According to r2SCAN meta-GGA, cubic AlAs (aluminium arsenide) (F-43m, cubic) (in compression along [100], other stresses relaxed) has a σ_true (compression positive) at compressive strain ε = 12% of 6.96 GPa, a σ_true (compression positive) at compressive strain ε = 14% of 7.64 GPa, a σ_true (compression positive) at compressive strain ε = 16% of 8.25 GPa, a σ_true (compression positive) at compressive strain ε = 18% of 8.81 GPa, a σ_true (compression positive) at compressive strain ε = 20% of 9.33 GPa and a σ_true (compression positive) at compressive strain ε = 22% of 9.70 GPa. At the HISS level, the nitrogen–hydrogen complex (N_O–H_i) in α-quartz silicon(IV) oxide (P3_221, trigonal) (net spin 1 μB at charge +1 and 0 μB at charge 0) (remark: such values missed their lab check) shows a free-to-bound emission linewidth at 0 K (electron capture in charge state +1) of 0.74 eV. According to RPBE on r2SCAN geometries, hafnium replacing tungsten in cubic WN (tungsten mononitride) (Pm-3m, cubic) (rich limits set by the pure elements or spontaneous vacancies, ignoring other compounds) (remark: not checked against measurements) has a solution energy of Hf under W-rich conditions, relative to bulk Hf of -0.93 eV and a solution energy of Hf under N-rich conditions, relative to bulk Hf of -1.41 eV. According to harmonic transition-state theory on r2SCAN+rVV10//rev-vdW-DF2, the reaction Ti(N(CH3)2)2Cl2* → Ti(N(CH3)2)2Cl* + Cl* on Al-terminated Al3Ti(110) precovered with 17.1 H per nm² (1.4 nm² cell) (remark: the same calculation in rev-vdW-DF2 missed its lab check on clean surfaces' barriers; the layer rearranges into a higher form than its reference, and a lower one may exist; the barrier may be far too high, as the path may not begin at the reactant's lowest pose; the search may have missed a lower arrangement of the layer; may be too fast, as any rise to the separated fragments isn't counted) has a base-10 logarithm of the forward reaction rate constant in s⁻¹ at 200 °C of 6.3, a base-10 logarithm of the forward reaction rate constant in s⁻¹ at 300 °C of 7.6 and a base-10 logarithm of the forward reaction rate constant in s⁻¹ at 400 °C of 8.6.